Computed values

Q: What does r2SCAN on HSE06 geometries give for S incorporated on the O sublattice neighboring an interstitial Cu atom in monoclinic hafnium oxide (charge +2, spin 1/2, on the O site with 3 Hf at a mean 2.08 Å, about C1 symmetry, nucleus: Hf with 7 O at 2.04 to 2.20 Å, 3.0 Å from the atom with the most spin) (remark: hardly checked against measurements for such a metal; the isotropic part lacks core polarization)?
A: The ¹⁷⁷Hf isotropic hyperfine parameter a_iso is -3.89 MHz and the axial part (A∥ − A_iso)/2 of the ¹⁷⁷Hf hyperfine tensor is 0.34 MHz.

Task: estimate the HSE06 result for Zn incorporated on the Hf sublattice in ordered Hf0.5Zr0.5O2 [Pc] (polar orthorhombic phase, Hf and Zr in alternate (001) planes, charge -1, spin 1/2, about C1 symmetry, nucleus: Hf with 7 O at 2.03 to 2.27 Å, 4.69 Å from the atom with the most spin) (remark: this charge is never the stable one; the isotropic part lacks core polarization).
Answer: ¹⁷⁷Hf isotropic hyperfine parameter a_iso 3.19 MHz and axial part (A∥ − A_iso)/2 of the ¹⁷⁷Hf hyperfine tensor 0.92 MHz